With DD-PBE0 on HSE06 geometries, we obtain for an Y_La-Y_La pair in A-type lanthanum sesquioxide (charge +1, spin 1/2, about Cs symmetry, nucleus: La with 7 O at 2.31 to 3.07 Å, 3.07 Å from the atom with the most spin, mean of 2 alike) (remark: the isotropic part lacks core polarization) an isotropic ¹³⁹La hyperfine coupling a of -5.18 MHz and an axial ¹³⁹La hyperfine coupling b (A∥ = a + 2b) of 3.64 MHz.